Formula; System; Method; Remark; Result
SiOCH, modeled as methylated amorphous SiO₂ with 2.8 Si-CH₃ and 1.4 OH per nm²; "reaction O-H* + Ta(NMe2)5 → O-Ta(NMe2)4* + HNMe2 (Ta(NMe2)5 = pentakis(dimethylamido)tantalum) at a full inhibitor layer of acetic acid (bound by AcOH + OH* → C2H3O2* + H2O; 0.7 per nm²), supercell area of 1.45 nm²"; HSE06-D3(BJ)//r2SCAN+rVV10; "not checked against measurements; one patch of a glass that a learned potential made; the slab may have a lower form"; "ΔETS (vs. separated reactants) 0.19 eV; energy barrier with respect to the adsorbed state 0.96 eV; inhibitor-induced shift in transition-state energy (inhibited minus uninhibited surface, each at its best site) 1.16 eV; ΔE_rxn (separated reactants → adsorbed products) -1.08 eV; reaction energy from the separated reactants to the separated products -0.94 eV"
bare (0001) face of ruthenium; "reaction Ru(tmm)(CO)3 → C7H5O3Ru* + H* (by C-H scission; Ru(tmm)(CO)3 = tricarbonyl(trimethylenemethane)ruthenium) at a full inhibitor layer of 1-hexyne (bound by BuCCH → C6H9* + ½ H2; 6.3 per nm²), supercell area of 1.57 nm²"; optB88-vdW//r2SCAN+rVV10; "not checked against measurements; a structure isn't fully relaxed; from a constrained structure, not a true saddle"; "ΔETS (vs. separated reactants) 7.39 eV; energy barrier with respect to the adsorbed state 7.88 eV; inhibitor-induced shift in transition-state energy (inhibited minus uninhibited surface, each at its best site) 10.11 eV"
β-Si3N4(0001) with 6.0 OH and 6.0 NH per nm²; "reaction O-H* + Ru(tmm)(CO)3 → O-Ru(CO)3(tmm·H)* (Ru(tmm)(CO)3 = tricarbonyl(trimethylenemethane)ruthenium) at a full inhibitor layer of bis(dimethylamino)dimethylsilane (bound by SiMe2(NMe2)2 + H* → SiC4H12N* + C2H7N; 2.0 per nm²), 1.50 nm² cell"; ωB97M-V//r2SCAN+rVV10; "not checked against measurements; a structure isn't fully relaxed; from a constrained structure, not a true saddle; the slab has a lower form"; "ΔETS (vs. separated reactants) 3.63 eV; energy barrier with respect to the adsorbed state 4.04 eV; inhibitor-induced shift in transition-state energy (inhibited minus uninhibited surface, each at its best site) 2.80 eV"
bare (111) face of copper; "reaction HfCpCl3 → HfCl3* + C5H5* (HfCpCl3 = trichloro(cyclopentadienyl)hafnium) at a full inhibitor layer of acetylacetone (enol) (bound by Hacac → C5H7O2* + ½ H2; 2.7 per nm²), supercell area of 1.48 nm²"; r2SCAN+rVV10; "not checked against measurements; from a constrained structure, not a true saddle; the inhibitors move aside, over an unknown barrier"; "ΔETS (vs. separated reactants) -0.08 eV; energy barrier with respect to the adsorbed state 0.85 eV; inhibitor-induced shift in transition-state energy (inhibited minus uninhibited surface, each at its best site) 0.07 eV"
bare (110) face of tungsten; "reaction HfCp(NMe2)3 → C11H22HfN3* + H* (by C-H scission; HfCp(NMe2)3 = (cyclopentadienyl)tris(dimethylamido)hafnium) at a full inhibitor layer of trichloro(propyl)silane (bound by Si(nPr)Cl3 → SiC3H7* + 3 Cl*; 1.3 per nm²), supercell area of 1.48 nm²"; rev-vdW-DF2//r2SCAN+rVV10; "not checked against measurements; the inhibitors move aside, over an unknown barrier"; "ΔETS (vs. separated reactants) -0.24 eV; energy barrier with respect to the adsorbed state 0.58 eV; inhibitor-induced shift in transition-state energy (inhibited minus uninhibited surface, each at its best site) 2.43 eV; ΔE_rxn (separated reactants → adsorbed products) -1.24 eV"
a-Al₂O₃ slab with 7.2 surface OH per nm²; "reaction O-H* + Mo(PhEt)2 → O-Mo(PhEt)(PhEt·H)* (Mo(PhEt)2 = bis(ethylbenzene)molybdenum) at a full inhibitor layer of butylphosphonic acid (bound by BuPO3H2 + OH* → PC4H10O3* + H2O; 5.4 per nm²), less one molecule per cell,, supercell area of 1.11 nm²"; r2SCAN+rVV10; "not checked against measurements; from a constrained structure, not a true saddle; one patch of a glass that a learned potential made; the reference layer relaxed to a lower form; the slab has a lower form"; "ΔETS (vs. separated reactants) 7.59 eV; inhibitor-induced shift in transition-state energy (inhibited minus uninhibited surface, each at its best site) 7.32 eV"
amorphous HfO2 with 6.7 OH per nm²; "reaction O-[C4H12NSi]* + HfCl4 → O-HfCl3* + [C4H12NSi]Cl at a full inhibitor layer of bis(dimethylamino)dimethylsilane (bound by SiMe2(NMe2)2 + H* → SiC4H12N* + C2H7N; 1.7 per nm²), 1.19 nm² cell"; HSE06-D3(BJ)//r2SCAN+rVV10; "not checked against measurements; an unconfirmed saddle; one patch of a glass that a learned potential made"; "ΔETS (vs. separated reactants) 0.80 eV; energy barrier with respect to the adsorbed state 3.25 eV"
a-TiO₂ slab with 4.1 surface OH per nm²; "reaction Ru(tmm)(CO)3 → Ru(tmm)(CO)2* + CO (Ru(tmm)(CO)3 = tricarbonyl(trimethylenemethane)ruthenium) at a full inhibitor layer of trimethoxy(propyl)silane (bound by Si(nPr)(OMe)3 + H* → SiC5H13O2* + CH4O; 2.0 per nm²), less one molecule per cell,, supercell area of 1.46 nm²"; optB88-vdW//r2SCAN+rVV10; "not checked against measurements; an unconfirmed saddle; one patch of a glass that a learned potential made"; "ΔETS (vs. separated reactants) 1.03 eV; energy barrier with respect to the adsorbed state 2.06 eV; inhibitor-induced shift in transition-state energy (inhibited minus uninhibited surface, each at its best site) 0.31 eV"
bare (110) face of molybdenum; "reaction Mo(NMe2)4 → C8H23MoN4* + H* (by C-H scission; Mo(NMe2)4 = tetrakis(dimethylamido)molybdenum) at a full inhibitor layer of acetic acid (bound by AcOH → C2H3O* + O* + ½ H2; 3.9 per nm²), supercell area of 1.54 nm²"; rev-vdW-DF2//r2SCAN+rVV10; "not checked against measurements; an unconfirmed saddle"; "ΔETS (vs. separated reactants) 0.21 eV; inhibitor-induced shift in transition-state energy (inhibited minus uninhibited surface, each at its best site) 3.75 eV"
hydroxylated monoclinic ZrO2(-111), with 4.5 bridging OH per nm²; reaction MoCp2H2 → MoH(C5H5)2* + H* (MoCp2H2 = bis(cyclopentadienyl)dihydridomolybdenum), 1.33 nm² cell; r2SCAN+rVV10; this method missed its lab check on barriers; ΔETS (vs. separated reactants) 1.37 eV
OH-terminated a-WO₃ (4.1 OH/nm²) as a model for tungsten native oxide; reaction O-H* + Ru(cymene)(chd) → O-Ru(chd)(cymene·H)* (Ru(cymene)(chd) = (1,3-cyclohexadiene)(p-cymene)ruthenium), supercell area of 1.46 nm²; r2SCAN+rVV10; "this method missed its lab check on barriers; a lower path may exist; one patch of a glass that a learned potential made"; ΔETS (vs. separated reactants) 0.74 eV
bare TiN(100) surface; "reaction RuCp2 → C10H9Ru* + H* (by C-H scission, on the surface's metal atoms; RuCp2 = bis(cyclopentadienyl)ruthenium) at a full inhibitor layer of butylphosphonic acid (bound by BuPO3H2 → PC4H10O3* + ½ H2; 5.6 per nm²), less one molecule per cell,, supercell area of 1.78 nm²"; optB88-vdW//r2SCAN+rVV10; "not checked against measurements; from a constrained structure, not a true saddle"; "ΔETS (vs. separated reactants) 4.62 eV; energy barrier with respect to the adsorbed state 5.46 eV; inhibitor-induced shift in transition-state energy (inhibited minus uninhibited surface, each at its best site) 3.94 eV"